{"formula": "Na₂Hf₄V₃N₉", "sg": "No. 12", "xc": "DFT (r2SCAN)", "formation energy from the elements [eV atom⁻¹]": -1.4}
{"formula": "CrNb₉O₆", "sg": "No. 99", "xc": "DFT (r2SCAN)", "formation energy from the elements [eV atom⁻¹]": -1.5}
{"formula": "Cu₂ZnNiO₅", "sg": "No. 12", "xc": "r2SCAN+U", "formation energy from the elements [eV atom⁻¹]": -1.0}
{"formula": "ScRuMoO₆", "sg": "No. 5", "xc": "DFT (r2SCAN)", "formation energy from the elements [eV atom⁻¹]": -2.3}
{"formula": "Cd4BeO5", "sg": "Cmc21", "xc": "DFT (r2SCAN)", "formation energy from the elements [eV atom⁻¹]": -1.5}
{"formula": "ZrWTe4", "sg": "C2/m", "xc": "r2SCAN+rVV10", "formation energy from the elements [eV atom⁻¹]": -0.5}
{"formula": "Ti₆MnGe", "sg": "No. 11", "xc": "DFT (r2SCAN)", "formation energy from the elements [eV atom⁻¹]": -0.2}
{"formula": "Sn2(PO4)F", "sg": "P4/nmm", "xc": "r2SCAN+rVV10", "formation energy from the elements [eV atom⁻¹]": -1.9}